Relaxed structures from a DFT study of N on P's site at the P core of the 30° Shockley partial in InP (F-43m)

They can include metastable forms and reference structures, such as a clean host or a free molecule. Learned potentials proposed many of the starting structures, and made any amorphous part.

The defect in the dipole's cell (In288NP287), relaxed in r2SCAN:
576
Lattice="22.3452 -20.4671 0.9988 21.172 20.4671 -0.9253 0 0 16.707" pbc="T T T"
P 13.007 9.788 -0.405
In 27.561 7.244 -0.256
P 27.546 9.809 -0.257
In 15.436 10.631 -0.275
In 29.944 10.71 -0.341
P 17.885 6.368 -0.227
P 25.154 6.385 -0.196
In 20.305 7.215 -0.192
P 20.282 9.773 -0.206
In 22.697 10.622 -0.202
P 15.469 13.193 -0.248
P 22.701 13.18 -0.161
In 17.894 14.044 -0.171
In 25.107 14.029 -0.196
In 25.219 3.826 -0.136
P 17.974 16.602 -0.076
P 25.148 16.584 -0.112
In 20.4 17.468 -0.055
In 15.807 0.386 0.034
In 22.933 0.413 0.022
P 13.473 -0.575 0.138
In 27.993 -2.979 0.234
In 13.246 -3.163 0.318
P 30.53 -7.229 0.391
P 32.977 -3.739 0.368
In 32.95 -6.319 0.484
In 11.175 -6.214 0.487
N 11.184 -4.007 0.476
P 8.796 -7.2 0.622
In 6.371 -3.031 0.745
In 35.419 -2.923 0.849
P 6.408 -0.464 0.876
In 4.077 0.462 0.996
P 42.968 -0.44 1.102
In 40.572 0.425 1.169
P 4.417 2.997 1.246
P 35.621 -0.39 1.28
In 6.874 3.811 1.306
P 6.928 6.372 1.421
In 35.924 3.897 1.518
P 10.011 -0.71 1.624
P 35.964 6.451 1.557
In 9.362 7.202 1.617
P 11.89 2.907 1.719
P 33.52 3.133 1.688
In 31.145 7.303 1.699
P 31.129 9.852 1.73
In 11.796 10.673 1.664
In 14.299 3.817 1.844
P 14.243 6.375 1.763
P 28.764 6.395 1.825
P 16.655 9.783 1.824
In 26.317 10.625 1.836
In 28.825 3.832 1.886
P 21.523 6.372 1.902
In 16.668 7.224 1.85
In 23.935 7.221 1.891
P 23.908 9.778 1.882
In 19.075 10.631 1.88
P 19.095 13.19 1.92
P 26.311 13.181 1.876
In 21.511 14.043 1.936
P 31.263 -0.451 1.977
P 19.174 2.967 1.953
P 26.426 2.971 1.956
In 21.589 3.816 1.967
P 21.579 16.601 2.031
In 23.993 17.464 2.002
P 24.169 -0.443 2.107
In 12.251 0.397 2.139
In 19.329 0.417 2.131
In 26.571 0.416 2.069
P 16.924 -0.434 2.184
P 19.532 -17.482 2.299
In 21.939 -16.621 2.251
P 22.007 -14.062 2.337
In 24.423 -13.214 2.342
In 21.991 -6.394 2.338
P 21.914 -3.839 2.261
In 10.116 -3.226 2.267
In 17.023 -2.987 2.267
In 24.331 -2.995 2.268
In 33.508 0.665 2.331
In 17.198 -13.19 2.398
P 24.446 -10.654 2.373
P 17.199 -10.635 2.427
In 19.608 -9.794 2.377
In 26.867 -9.81 2.417
P 26.856 -7.251 2.385
P 19.579 -7.238 2.358
P 14.61 -3.858 2.373
P 29.23 -3.838 2.356
In 31.652 -2.949 2.393
In 12.35 -9.748 2.535
In 14.743 -6.407 2.458
In 29.278 -6.396 2.46
P 31.729 -10.689 2.561
P 12.319 -7.179 2.558
P 34.165 -7.218 2.6
In 7.533 -6.433 2.709
P 7.66 -3.891 2.739
In 36.6 -6.396 2.828
In 7.853 0.383 2.806
P 36.663 -3.836 2.92
In 39.112 -3.006 3.019
P 2.983 -0.443 3.101
P 39.372 -0.456 3.239
In 0.593 0.434 3.163
In 36.98 0.38 3.351
P 8.149 2.897 3.374
P 37.097 2.967 3.57
In 10.595 3.718 3.746
P 10.587 6.303 3.727
In 34.763 7.301 3.653
In 32.377 3.994 3.803
P 32.341 6.525 3.791
In 13.002 7.211 3.833
P 13.008 9.786 3.772
In 29.922 10.662 3.834
In 27.554 7.235 3.916
P 27.523 9.791 3.918
In 15.433 10.638 3.902
P 15.459 13.202 3.929
P 15.524 2.968 3.972
P 30.034 2.971 3.961
In 17.951 3.815 4.027
In 25.213 3.819 4.036
P 17.888 6.373 3.951
P 25.149 6.376 3.977
In 20.308 7.221 3.986
P 20.29 9.78 3.969
In 22.705 10.633 3.973
P 22.723 13.193 4.012
In 17.885 14.044 4.011
In 25.133 14.051 3.977
P 25.235 16.613 4.047
In 30.12 0.39 4.104
P 22.809 2.966 4.062
P 17.953 16.602 4.115
In 20.375 17.464 4.128
P 27.729 -0.451 4.195
P 20.569 -0.441 4.204
In 15.652 0.423 4.242
In 22.966 0.413 4.186
P 23.136 -17.475 4.337
In 25.558 -16.617 4.341
In 20.684 -2.994 4.333
In 18.318 -16.627 4.396
P 25.632 -14.06 4.435
In 20.796 -13.21 4.431
P 23.204 -7.244 4.435
In 18.369 -6.391 4.446
P 18.27 -3.838 4.352
P 25.556 -3.848 4.376
In 27.978 -2.994 4.418
P 13.219 -0.445 4.372
P 18.387 -14.063 4.474
In 28.058 -13.217 4.499
P 28.093 -10.653 4.517
P 20.811 -10.649 4.464
In 15.993 -9.798 4.525
In 23.226 -9.802 4.457
P 15.969 -7.247 4.522
In 25.625 -6.404 4.461
P 32.991 -3.727 4.543
In 13.47 -3 4.489
P 13.579 -10.615 4.594
In 30.52 -9.797 4.629
P 30.534 -7.223 4.567
P 11.057 -3.784 4.618
In 11.12 -6.363 4.676
In 32.954 -6.311 4.659
P 8.734 -7.256 4.792
In 6.495 -3.013 4.873
In 35.46 -2.965 5.021
P 6.75 -0.45 4.998
In 4.304 0.42 5.134
In 33.593 0.659 5.13
P 42.887 -0.443 5.292
In 40.496 0.43 5.373
P 4.454 2.975 5.41
P 35.841 -0.465 5.485
In 6.894 3.804 5.456
P 6.939 6.369 5.581
In 35.948 3.91 5.673
P 35.967 6.463 5.731
In 9.367 7.204 5.784
In 11.797 10.676 5.839
P 11.844 2.886 5.927
P 33.563 3.111 5.86
P 14.232 6.362 5.945
In 31.135 7.297 5.9
P 31.125 9.84 5.912
In 14.275 3.797 6.034
In 28.811 3.829 6.029
P 28.754 6.389 5.999
In 16.659 7.219 6.026
P 16.652 9.78 5.997
In 26.31 10.617 6.016
P 19.188 2.974 6.128
P 26.413 2.967 6.129
In 21.601 3.819 6.143
P 21.526 6.374 6.078
In 23.938 7.218 6.066
P 23.902 9.774 6.059
In 19.075 10.628 6.054
P 19.101 13.188 6.091
P 26.302 13.172 6.058
In 21.517 14.044 6.106
In 24.014 17.474 6.148
P 31.468 -0.379 6.179
P 21.598 16.603 6.19
P 16.965 -0.437 6.283
P 24.14 -0.449 6.299
In 19.359 0.425 6.269
In 26.532 0.412 6.27
In 21.924 -16.617 6.43
P 21.902 -3.839 6.438
In 24.321 -2.999 6.446
P 19.513 -17.478 6.477
P 22 -14.058 6.515
In 24.415 -13.202 6.519
P 24.445 -10.643 6.549
P 19.574 -7.234 6.54
In 21.987 -6.394 6.519
P 14.707 -3.859 6.544
P 29.255 -3.815 6.529
In 17.096 -2.989 6.454
In 17.203 -13.187 6.574
P 17.196 -10.633 6.61
In 19.605 -9.791 6.555
In 26.869 -9.8 6.596
P 26.865 -7.239 6.561
In 14.755 -6.413 6.609
In 29.29 -6.378 6.635
In 31.68 -2.904 6.568
In 12.106 0.402 6.564
P 31.731 -10.688 6.735
In 12.372 -9.823 6.702
P 12.358 -7.276 6.703
P 34.164 -7.216 6.777
In 7.532 -6.459 6.902
In 9.935 -3.108 6.883
In 36.598 -6.398 7.018
P 7.54 -3.912 6.991
P 36.653 -3.84 7.128
In 39.094 -2.989 7.21
P 3.016 -0.43 7.188
In 7.692 0.441 7.23
In 0.618 0.433 7.278
P 39.311 -0.435 7.463
In 36.918 0.465 7.606
P 8.097 2.961 7.579
P 9.94 -0.638 7.739
P 37.093 3.024 7.761
In 34.757 7.285 7.842
In 10.565 3.745 7.943
P 10.578 6.323 7.907
P 13.009 9.793 7.948
In 32.362 3.904 7.953
P 32.349 6.458 7.961
In 12.999 7.22 8.011
In 29.907 10.639 8.012
P 15.555 2.977 8.144
P 29.995 2.999 8.128
P 17.895 6.389 8.127
In 27.547 7.215 8.097
P 20.286 9.783 8.147
P 27.512 9.772 8.097
In 15.439 10.635 8.079
P 15.472 13.197 8.105
In 30.173 0.451 8.21
P 22.808 2.965 8.244
In 17.968 3.838 8.198
In 25.216 3.815 8.218
P 25.14 6.37 8.158
In 20.315 7.227 8.162
In 22.7 10.628 8.151
P 22.705 13.185 8.192
In 17.898 14.046 8.182
In 25.112 14.032 8.156
P 25.149 16.588 8.24
P 27.778 -0.437 8.342
P 17.982 16.604 8.277
In 20.412 17.468 8.3
P 20.53 -0.434 8.394
In 15.86 0.443 8.389
In 22.935 0.411 8.376
P 23.143 -17.477 8.501
In 25.566 -16.618 8.497
In 20.695 -2.987 8.524
P 13.524 -0.48 8.494
In 18.328 -16.615 8.584
P 25.635 -14.061 8.599
In 20.796 -13.204 8.611
P 20.813 -10.644 8.641
In 23.228 -9.798 8.636
P 23.209 -7.24 8.612
In 18.36 -6.39 8.63
In 25.63 -6.397 8.637
P 18.287 -3.833 8.561
P 25.562 -3.84 8.551
In 27.986 -2.982 8.586
P 18.388 -14.054 8.655
In 28.064 -13.227 8.665
P 28.094 -10.661 8.69
In 15.982 -9.796 8.707
P 15.953 -7.239 8.703
P 30.53 -7.228 8.744
P 32.977 -3.738 8.722
In 13.546 -3.034 8.654
P 13.57 -10.626 8.801
In 30.52 -9.802 8.804
In 11.174 -6.564 8.839
In 32.95 -6.318 8.837
P 11.222 -4.047 8.844
P 8.738 -7.287 8.974
In 6.364 -3.007 9.09
In 35.419 -2.922 9.203
P 6.403 -0.445 9.227
In 4.069 0.465 9.348
P 42.971 -0.439 9.456
In 40.574 0.425 9.522
P 35.62 -0.388 9.634
P 4.412 3 9.599
In 6.863 3.83 9.658
P 6.925 6.387 9.774
In 35.922 3.902 9.878
P 35.959 6.457 9.924
P 9.984 -0.647 9.984
P 33.519 3.134 10.045
In 9.363 7.206 9.971
In 11.798 10.676 10.018
P 11.894 2.921 10.072
P 14.246 6.385 10.117
In 31.143 7.286 10.056
P 31.128 9.832 10.084
In 14.303 3.828 10.199
In 28.823 3.823 10.241
P 28.76 6.384 10.18
In 16.671 7.23 10.206
In 23.936 7.22 10.247
P 16.657 9.789 10.178
P 23.904 9.777 10.237
In 19.078 10.635 10.235
In 26.312 10.623 10.192
P 26.309 13.179 10.23
P 31.263 -0.45 10.332
P 19.181 2.974 10.307
P 26.423 2.966 10.311
In 21.594 3.82 10.322
P 21.523 6.375 10.257
P 19.099 13.194 10.274
In 21.515 14.045 10.291
In 26.57 0.412 10.425
P 21.593 16.603 10.389
In 24.011 17.464 10.367
P 16.942 -0.429 10.54
P 24.168 -0.445 10.463
In 12.248 0.41 10.497
In 19.342 0.425 10.488
In 21.94 -16.62 10.604
P 21.91 -3.838 10.625
In 24.329 -2.996 10.626
P 19.532 -17.481 10.652
P 22.006 -14.061 10.689
In 24.423 -13.213 10.695
P 24.445 -10.653 10.725
In 19.605 -9.792 10.733
P 26.855 -7.25 10.738
P 19.577 -7.236 10.716
In 21.99 -6.393 10.695
P 29.228 -3.838 10.708
In 17.097 -2.982 10.657
In 31.65 -2.949 10.746
In 33.507 0.666 10.687
In 17.195 -13.189 10.755
P 17.195 -10.634 10.786
In 26.867 -9.811 10.77
In 14.75 -6.405 10.802
In 29.277 -6.395 10.813
P 14.704 -3.85 10.767
P 31.73 -10.685 10.915
In 12.372 -9.817 10.923
In 9.973 -3.108 10.859
P 12.355 -7.268 10.961
P 34.166 -7.216 10.953
In 7.538 -6.444 11.072
P 7.573 -3.892 11.131
In 36.602 -6.395 11.181
In 7.838 0.424 11.156
P 36.665 -3.835 11.272
In 39.115 -3.005 11.371
P 2.986 -0.442 11.458
In 0.595 0.432 11.518
P 39.373 -0.455 11.592
In 36.981 0.38 11.704
P 8.14 2.924 11.729
P 37.097 2.967 11.926
In 34.763 7.302 12.032
In 10.595 3.722 12.1
P 10.587 6.307 12.082
P 13.008 9.787 12.127
In 32.378 3.995 12.161
P 32.341 6.526 12.152
In 13.002 7.213 12.189
In 29.923 10.661 12.182
P 15.523 2.967 12.324
P 30.034 2.972 12.318
P 17.888 6.373 12.306
P 25.149 6.376 12.333
In 20.308 7.221 12.341
In 27.554 7.235 12.27
P 20.29 9.78 12.324
P 27.524 9.791 12.272
In 15.433 10.639 12.257
In 22.706 10.633 12.33
P 15.459 13.202 12.283
In 25.134 14.052 12.333
P 22.809 2.966 12.418
In 17.95 3.815 12.381
In 25.213 3.819 12.391
P 22.724 13.194 12.368
In 17.885 14.044 12.365
P 25.242 16.613 12.429
In 22.967 0.414 12.543
In 30.12 0.391 12.46
P 17.954 16.601 12.467
In 20.378 17.463 12.481
P 27.729 -0.451 12.551
P 20.571 -0.442 12.564
In 15.65 0.42 12.588
P 23.136 -17.476 12.69
In 25.557 -16.616 12.696
P 25.557 -3.848 12.732
In 20.691 -2.994 12.71
P 13.216 -0.448 12.72
In 18.318 -16.627 12.75
P 18.388 -14.063 12.828
P 25.632 -14.058 12.788
In 20.796 -13.21 12.784
P 20.812 -10.649 12.817
In 23.227 -9.802 12.811
P 23.205 -7.244 12.79
In 18.372 -6.391 12.807
In 25.626 -6.404 12.816
P 18.279 -3.838 12.759
In 13.471 -3.003 12.837
In 27.979 -2.994 12.772
In 28.058 -13.216 12.857
P 28.093 -10.652 12.871
In 15.992 -9.794 12.886
P 15.97 -7.243 12.877
P 30.534 -7.222 12.921
P 32.991 -3.727 12.895
P 13.58 -10.613 13.007
In 30.52 -9.796 12.983
In 11.121 -6.36 13.023
In 32.954 -6.31 13.012
P 11.061 -3.779 13.1
P 8.736 -7.257 13.152
In 6.502 -3.009 13.289
In 35.46 -2.966 13.373
P 6.752 -0.447 13.351
In 4.305 0.421 13.494
In 33.594 0.659 13.485
P 42.889 -0.444 13.647
In 40.498 0.429 13.726
P 35.841 -0.466 13.837
P 4.453 2.976 13.766
In 6.894 3.801 13.823
P 6.938 6.366 13.941
In 35.95 3.906 14.031
P 35.973 6.458 14.097
In 9.366 7.203 14.14
P 33.564 3.111 14.216
In 11.796 10.675 14.193
P 11.839 2.873 14.279
P 14.229 6.352 14.3
In 31.139 7.315 14.258
P 31.127 9.862 14.268
In 14.268 3.786 14.389
In 28.813 3.838 14.384
P 21.525 6.371 14.433
P 28.759 6.4 14.354
In 16.656 7.212 14.381
In 23.937 7.218 14.421
P 16.65 9.774 14.352
P 23.906 9.774 14.415
In 19.072 10.625 14.41
In 26.315 10.617 14.372
P 19.099 13.184 14.446
P 26.301 13.171 14.414
P 31.469 -0.379 14.534
P 19.181 2.967 14.482
P 26.417 2.972 14.484
In 21.595 3.815 14.499
In 21.514 14.043 14.461
P 21.59 16.601 14.548
In 24.004 17.473 14.512
P 16.949 -0.446 14.636
In 19.346 0.416 14.624
In 26.534 0.417 14.625
P 24.143 -0.447 14.655
P 19.515 -17.479 14.83
In 21.926 -16.618 14.784
P 21.912 -3.841 14.806
In 17.034 -2.995 14.839
In 24.328 -2.997 14.806
P 22.002 -14.059 14.867
In 17.206 -13.186 14.93
In 24.417 -13.203 14.874
P 24.447 -10.644 14.902
In 19.61 -9.793 14.911
P 19.577 -7.237 14.899
P 26.866 -7.239 14.915
In 21.989 -6.396 14.876
P 14.621 -3.854 14.948
P 29.257 -3.815 14.883
In 31.681 -2.904 14.922
In 12.101 0.386 14.918
P 17.201 -10.632 14.967
In 26.871 -9.801 14.951
In 14.75 -6.401 14.955
In 29.291 -6.378 14.989
P 31.73 -10.688 15.089
In 12.352 -9.748 15.092
P 12.329 -7.18 15.107
P 34.163 -7.217 15.13
In 7.526 -6.459 15.266
In 36.597 -6.399 15.371
P 7.61 -3.918 15.386
P 36.651 -3.841 15.481
In 10.061 -3.216 15.456
P 3.016 -0.432 15.546
In 39.092 -2.991 15.561
In 0.619 0.433 15.634
In 7.707 0.403 15.586
P 39.313 -0.438 15.816
P 8.105 2.931 15.934
In 36.92 0.459 15.959
P 9.957 -0.694 16.094
P 37.098 3.016 16.115
In 34.755 7.301 16.195
In 10.565 3.738 16.295
In 32.363 3.911 16.306
P 10.577 6.317 16.26
P 32.351 6.467 16.315
In 12.997 7.215 16.364
P 15.531 2.933 16.498
P 29.998 3.005 16.482
In 30.175 0.456 16.563
P 22.811 2.969 16.598
In 17.945 3.811 16.552
P 20.526 -0.435 16.747
P 27.781 -0.434 16.696
P 23.144 -17.477 16.856
In 18.331 -16.617 16.936
In 25.567 -16.62 16.854
P 18.271 -3.837 16.915
P 25.571 -3.839 16.906
In 20.682 -2.987 16.878
P 18.393 -14.057 17.008
P 25.635 -14.062 16.954
In 20.801 -13.206 16.964
In 28.065 -13.231 17.024
P 28.094 -10.663 17.046
P 20.818 -10.647 16.995
In 23.232 -9.8 16.99
P 23.214 -7.242 16.966
In 18.353 -6.394 16.983
In 25.633 -6.396 16.991
In 15.985 -9.786 17.059
P 15.945 -7.231 17.055
P 13.569 -10.605 17.155
In 30.519 -9.803 17.158
